First-principles data

- amorphous Al2O3 with 7.2×10¹⁴ OH/cm², reaction O-[C3H9Si]* + InMe3 → O-InMe2* + [C3H9Si]Me (InMe3 = trimethylindium) at a full inhibitor layer of (dimethylamino)trimethylsilane (bound by SiMe3(NMe2) + H* → SiC3H9* + C2H7N; 2.7 per nm²), lateral cell area: 1.11 nm²: optB88-vdW//r²SCAN+rVV10 (remark: not checked against measurements; one patch of a glass that a learned potential made; the slab has a lower form) transition-state energy relative to the separated reactants 1.15 eV, activation barrier relative to the adsorbed state 1.98 eV, reaction energy from the separated reactants to the adsorbed products -0.29 eV, overall reaction energy, separated reactants to separated products 0.48 eV
- bare ruthenium(0001), reaction C7H18NSi* + H2 → SiMe3(NEt2) + H* at a full inhibitor layer of (diethylamino)trimethylsilane (bound by SiMe3(NEt2) → SiC7H18N* + ½ H2; 1.9 per nm²), lateral cell area: 1.57 nm²: RPBE//r²SCAN+rVV10 (remark: r2SCAN+rVV10 missed its lab check on layers' densities and losses; the saddle covers only part of the step) transition-state energy relative to the separated reactants 0.12 eV, highest energy barrier from a minimum lying on the path itself 0.85 eV
- bare W(110), reaction Al(iBu)3 → Al(iBu)2* + iBu* (Al(iBu)3 = triisobutylaluminium) at a full inhibitor layer of butanethiol (bound by BuSH → C4H9S* + ½ H2; 6.1 per nm²), 1.48 nm² cell: rev-vdW-DF2//r²SCAN+rVV10 (remark: not checked against measurements; from a constrained structure, not a true saddle) transition-state energy relative to the separated reactants 11.19 eV, activation barrier relative to the adsorbed state 11.68 eV, change in transition-state energy on inhibition, inhibited minus uninhibited, most favourable site on each surface 13.77 eV
- bare molybdenum(110), reaction Ru(acac)2(CO)2 → Ru(acac)(CO)2* + acac* (Ru(acac)2(CO)2 = bis(acetylacetonato)dicarbonylruthenium), lateral cell area: 1.54 nm²: r²SCAN+rVV10 (remark: this method missed its lab check on barriers; a higher saddle may lie on the way; a lower path may exist; a structure isn't fully relaxed; an unconfirmed saddle; the saddle may be that of another motion) transition-state energy relative to the separated reactants -5.51 eV, highest energy barrier from a minimum lying on the path itself 0.52 eV
- bare copper(110), reaction Ru(tmm)(CO)3 → Ru(CO)3* + tmm* (Ru(tmm)(CO)3 = tricarbonyl(trimethylenemethane)ruthenium) at a full inhibitor layer of (dimethylamino)trimethylsilane (bound by SiMe3(NMe2) → SiC5H14N* + ½ H2; 1.9 per nm²), less one molecule per cell,, lateral cell area: 1.08 nm²: r²SCAN+rVV10 (remark: not checked against measurements; from a constrained structure, not a true saddle) transition-state energy relative to the separated reactants -1.35 eV, activation barrier relative to the adsorbed state 0.84 eV, change in transition-state energy on inhibition, inhibited minus uninhibited, most favourable site on each surface 1.16 eV
- amorphous HfO2 with 6.7×10¹⁴ OH/cm², reaction [C3H7O]* + Hf(NMe2)4 → NMe2* + [C3H7O]Hf(NMe2)3 (Hf(NMe2)4 = tetrakis(dimethylamido)hafnium) at a full inhibitor layer of isopropanol (bound by iPrOH + OH* → C3H7O* + H2O; 5.0 per nm²), less one molecule per cell,, lateral cell area: 1.19 nm²: rev-vdW-DF2//r²SCAN+rVV10 (remark: not checked against measurements; an unconfirmed saddle; one patch of a glass that a learned potential made) transition-state energy relative to the separated reactants 2.37 eV, activation barrier relative to the adsorbed state 2.99 eV
- wurtzite CoO(0001) with 5.7 bridging OH per nm² (a model of cobalt's native oxide), reaction [C4H9O3P]* + HfCl4 → Cl* + [C4H9O3P]HfCl3* at a full inhibitor layer of butylphosphonic acid (bound by BuPO3H2 → PC4H10O3* + H*; 2.8 per nm²), less one molecule per cell,, 1.40 nm² cell: rev-vdW-DF2//r²SCAN+rVV10 (remark: not checked against measurements; from a constrained structure, not a true saddle; this method nearly closes the oxide's gap) transition-state energy relative to the separated reactants -1.58 eV, activation barrier relative to the adsorbed state 1.08 eV
- clean TiN(100) surface, reaction [C4H3S]* + Mo(CO)6 → [C4H3S]Mo(CO)5* + CO at a full inhibitor layer of thiophene (bound by thiophene → C4H3S* + ½ H2; 3.9 per nm²), lateral cell area: 1.78 nm²: rev-vdW-DF2//r²SCAN+rVV10 (remark: not checked against measurements) transition-state energy relative to the separated reactants 0.86 eV